Ti₃B₄ (Immm, no. 71), (100) surface, 6.0 Å thick by PET-OMat-S (machine-learned potential) => surface energy 3.39 J/m²